Computed values

Q: What does PBEsol give for Ti substituting for Co at the Σ3 (112)[1-10] symmetric tilt grain boundary of fluorite CoSi2 (solute coverage 0.96 atoms/nm²) (remark: not checked against measurements)?
A: The segregation energy from the same sort of site in bulk CoSi2 (negative if bound) at the most stable site is -0.52 eV.